## o-HfO$_{2}$ (Pca2$_{1}$), point defect In$_{\mathrm{Hf}}$, charge -2, spin 1/2, about C1 symmetry, nucleus: O with 2 Hf at 1.97 to 2.06 Å and 1 In at 2.29 Å, 2.29 Å from the atom with the most spin
r2SCAN on HSE06 geometries results
remark: this charge is never the stable one; the electron may be partly the host's own; in a test radical the isotropic part was over 25% off the all-electron value
¹⁷O hyperfine coupling (A$_{xx}$ + A$_{yy}$ + A$_{zz}$)/3: -53.8 MHz
anisotropic ¹⁷O hyperfine coupling constant b (A∥ = a + 2b): -5.04 MHz

## α-Al$_{2}$O$_{3}$, (C$_{\mathrm{Al}}$–V$_{\mathrm{Al}}$) defect complex, charge +3, spin 5/2, about C1 symmetry, nucleus: O with 3 Al at 1.86 to 1.94 Å, 8.9 Å from the atom with the most spin, mean of 2 alike
DD-PBE0 on HSE06 geometries results
¹⁷O hyperfine coupling (A$_{xx}$ + A$_{yy}$ + A$_{zz}$)/3: -10.8 MHz
anisotropic ¹⁷O hyperfine coupling constant b (A∥ = a + 2b): -25.1 MHz
e²qQ/h for ¹⁷O: -13.8 MHz
Voronoi spin population of the atom: 0.813 electrons